- TiSi, (100) surface slab, about 10 Å thick, with V for the outermost Si: DFT (LDA) work function 4.0 eV
- SiSSe, 2D sheet: DFT-PBE a-axis length 3.405 Å, separation of the outermost nuclei along the surface normal 2.759 Å
- Ta2NbC3 [P-3m1], Ti substituting for Nb, 1 in 4: DFT-r2SCAN substitutional energy -1.0 eV
- dolomite-type BaB<sub>2</sub>TiO<sub>6</sub>, neutral missing O atom, 30-atom cell: DFT-r2SCAN mean radial displacement of the defect's first coordination shell (positive outward) -0.302 Å, maximum change in position of a host atom 0.430 Å
- LaSi<sub>2</sub>NbO<sub>8</sub> [I-4m2, no. 119]: DFT-PBEsol atomic volume 12 A^3/atom
- CsCl-type NiAl(110) surface, 16.4 Å film: PET-OMat-S (machine-learned potential) surface energy 1.6 J m-2
- zircon (ZrSiO<sub>4</sub>), (100) face, 9.9 Å film: PBE0@PBE calculated direct gap E<sub>g</sub>,dir 7.253 eV
- TiScN<sub>2</sub> [Pmmn, no. 59], neutral missing N atom (next to 4 Sc and 2 Ti), 32-atom cell, from the pure elements: PET-OMat-S (machine-learned potential) defect formation energy 3.4 eV